DFT results

Formula, Symmetry, Case, Theory, Remark, Workfunction [eV]
V₁₁Co, Immm, "(001) surface, 6.1 Å film", DFT-r2SCAN, -, 4.84
LaFe₂Si, R3m, "(112̄0) surface, 5.9 Å film", mBEEF, -, 3.59
SrLa7, Immm, "(100) surface, 9.2 Å film", DFT-HSE06, -, 2.78
Rh₂Ga₅, C2/c, "(001) surface, 3.6 Å film", DFT-PBEsol, -, 4.34
TeSe, P2₁2₁2₁, "(010) surface, 13.1 Å film", DFT-PBEsol, -, 4.92
WAlO₄, P2₁/c, "(001) surface, 10.0 Å film", DFT-r2SCAN, -, 4.20
SrAu₂Ag₂, I4/mmm, "(100) surface, 8.3 Å film", optB88-vdW, -, 3.79
Sc2Cu2Sn, P4/mbm, "(100) surface, 7.1 Å film", DFT (LDA), -, 3.78
Sc₄FeRh₃, I4/mmm, "(100) surface, 4.5 Å film", DFT-r2SCAN, doubtful, 3.43
PtTeSe₄, -, "Li substituting for Pt (Li_{Pt}) in a sheet, 12.5% Li", DFT-HSE06, -, 5.47
BaSrIn, F-43m, "(110) surface, 5.8 Å film", r2SCAN+SOC, -, 2.52
RuCoNi2, R-3m, "(10-10) surface, 5.1 Å film", DFT-HSE06, doubtful, 4.38
AgZn₄, I4/m, "(110) surface, 4.3 Å film", SCAN+rVV10, -, 4.35
Ag₅Cu, Amm2, "(010) surface, 5.6 Å film", DFT-HSE06, -, 4.10
Fe5PtPdNi3, Amm2, "(010) surface, 7.2 Å film", DFT-PBEsol, -, 4.79
Co₂Pd₆Ni, Fmmm, "(100) surface, 7.6 Å film", DFT-HSE06, -, 4.69
AgAl, Fd3̄m, "(001) surface, 10.0 Å film", r2SCAN+D4, -, 4.41
Zr₂TiN₂, C2/m, "(100) surface, 9.2 Å film", DFT (LDA), -, 3.17
Ru5Rh, R32, "(10-10) surface, 6.7 Å film", vdW-DF-C09, -, 4.44
Nb₅SiAs₂, I4/mcm, "(100) surface, 10.0 Å film", r2SCAN+SOC, -, 4.13
Ti₂CoIn, C2/m, "(100) surface, 18.5 Å film", DFT-PBEsol, -, 3.02
Ba₂ZnAl₂, Immm, "(010) surface, 10.3 Å film", DFT-HSE06, -, 3.33
Sc₂RuNi, P4/mmm, "(110) surface, 6.7 Å film", BEEF-vdW, -, 4.16
Ti₄GaAlN₂, P6̄m2, "(112̄0) surface, 5.9 Å film", DFT-PBEsol, -, 3.33
SrCaNi₃, P3m1, "(112̄0) surface, 8.0 Å film", WC, -, 2.29
La₃Bi₂S, P3̄m1, "(112̄0) surface, 4.5 Å film", DFT-HSE06, -, 2.91
SrScSn, P4/nmm, "(100) surface, 11.9 Å film", DFT-HSE06, -, 3.34
beta-Ca₃N₂, -, "(101̄0) surface, 5.3 Å film", DFT (LDA), -, 1.85
Zr₃ZnIn₂, P4/mmm, "(110) surface, 8.7 Å film", DFT-HSE06, -, 3.93
Ta2RuN3, P-62m, "(10-10) surface, 17.7 Å film", WC, -, 4.55
Zr₂Sn, Pnma, "(100) surface, 8.9 Å film", HISS, -, 3.61
ZrPd₂Al₅, -, "(100) film, about 10 Å thick (on the ordered crystal's own axes), with In for the outermost Al", HISS, -, 4.34